Compound & Symmetry & System & Theory & Result \\
\hline
tetragonal Nb$_4$N$_3$ & - & - & PBEsol+DMFT & largest local d moment surviving at long times in the paramagnet 0.088 Bohr magnetons; largest instantaneous d-shell magnetic moment 1.630 Bohr magnetons; m*/m$_{band}$ 1.100 \\
orthorhombic HfTiW$_2$Si$_4$ & #47 & - & PBEsol+DMFT & largest local d moment surviving at long times in the paramagnet 0.000 Bohr magnetons; largest instantaneous d-shell magnetic moment 1.589 Bohr magnetons; m*/m$_{band}$ 1.021 \\
monoclinic Mn$_2$NbTe$_4$ & #12 & - & PBEsol+DMFT & largest local d moment surviving at long times in the paramagnet 3.906 Bohr magnetons; largest instantaneous d-shell magnetic moment 4.002 Bohr magnetons \\
tetragonal FePd$_2$Mn$_5$ & #139 & at 1.5 GPa & PBEsol+DMFT & largest local d moment surviving at long times in the paramagnet 2.262 Bohr magnetons; largest instantaneous d-shell magnetic moment 2.896 Bohr magnetons \\